Computed values

Within r2SCAN, L12 YPt3 (Pm-3m, cubic) (+2% biaxial strain in the (001) plane, other dimensions held) is found to have a ρ0λ within the basal plane of 11.44 10⁻¹⁶ Ω m², a c-axis resistivity scaling figure of merit (ρ0λ) of 11.24 10⁻¹⁶ Ω m², an E(ε) − E(0) of 16.32 meV per atom and an average of the two in-plane principal stresses (tension taken as positive) of 7.278 GPa.

Within PBEsol, kotulskite (palladium monotelluride) (P63/mmc, hexagonal) is found to have a ρ0λ within the basal plane of 11.71 10⁻¹⁶ Ω m² and a c-axis resistivity scaling figure of merit (ρ0λ) of 6.674 10⁻¹⁶ Ω m².

Within WC, indium (In) (I4/mmm, tetragonal) (at 0.5 GPa) is found to have a ρ0λ within the basal plane of 6.811 10⁻¹⁶ Ω m² and a c-axis resistivity scaling figure of merit (ρ0λ) of 7.576 10⁻¹⁶ Ω m².

Hf2VCN2 (P3m1, trigonal) was studied in PBEsol, where its ρ0λ within the basal plane equals 9.683 10⁻¹⁶ Ω m², its c-axis resistivity scaling figure of merit (ρ0λ) equals 18.99 10⁻¹⁶ Ω m², its polycrystalline Poisson's ratio ν (Hill average) equals 0.228, its vL (polycrystal) equals 6.608 km/s, its vt (polycrystal) equals 3.923 km/s and its θD from elastic constants equals 587.4 K.

TaVC2 (R3m, rhombohedral) was studied in PBE, where its ρ0λ within the basal plane equals 10.36 10⁻¹⁶ Ω m² and its c-axis resistivity scaling figure of merit (ρ0λ) equals 13.16 10⁻¹⁶ Ω m².

Within r2SCAN, bcc vanadium (+1.5% uniaxial strain along [001]) is found to have a ρ0λ within the basal plane of 3.521 10⁻¹⁶ Ω m², a c-axis resistivity scaling figure of merit (ρ0λ) of 3.560 10⁻¹⁶ Ω m², an E(ε) − E(0) of 1.295 meV per atom and a stress along the uniaxial loading direction (positive for tension) of 2.241 GPa.

WMoN2 (P-6m2, hexagonal) was studied in PBEsol, where its ρ0λ within the basal plane equals 5.969 10⁻¹⁶ Ω m² and its c-axis resistivity scaling figure of merit (ρ0λ) equals 4.701 10⁻¹⁶ Ω m².

Within PBEsol, bcc lithium (-3% biaxial strain in the (001) plane) is found to have a ρ0λ within the basal plane of 9.384 10⁻¹⁶ Ω m², a c-axis resistivity scaling figure of merit (ρ0λ) of 9.377 10⁻¹⁶ Ω m², an E(ε) − E(0) of 0.088 meV per atom and an average of the two in-plane principal stresses (tension taken as positive) of -0.058 GPa.

CsS2 (I4/mmm) was studied in r2SCAN, where its ρ0λ within the basal plane equals 37.09 10⁻¹⁶ Ω m² and its c-axis resistivity scaling figure of merit (ρ0λ) equals 10.89 10⁻¹⁶ Ω m².

Within PBEsol, Ta3VC2 (P3m1, trigonal) is found to have a ρ0λ within the basal plane of 28.98 10⁻¹⁶ Ω m², a c-axis resistivity scaling figure of merit (ρ0λ) of 32.12 10⁻¹⁶ Ω m², a polycrystalline Poisson's ratio ν (Hill average) of 0.272, a vL (polycrystal) of 5.800 km/s, a vt (polycrystal) of 3.245 km/s and a θD from elastic constants of 458.4 K.

β-tin (I41/amd, tetragonal) (+1.6% biaxial strain in the (001) plane) was studied in PBEsol, where its ρ0λ within the basal plane equals 7.794 10⁻¹⁶ Ω m², its c-axis resistivity scaling figure of merit (ρ0λ) equals 9.124 10⁻¹⁶ Ω m² and its average of the two in-plane principal stresses (tension taken as positive) equals 1.154 GPa.

Hf2NbC2N (P3m1, trigonal) was studied in r2SCAN, where its ρ0λ within the basal plane equals 13.32 10⁻¹⁶ Ω m², its c-axis resistivity scaling figure of merit (ρ0λ) equals 25.34 10⁻¹⁶ Ω m², its polycrystalline Poisson's ratio ν (Hill average) equals 0.215, its vL (polycrystal) equals 6.773 km/s, its vt (polycrystal) equals 4.083 km/s and its θD from elastic constants equals 589.7 K.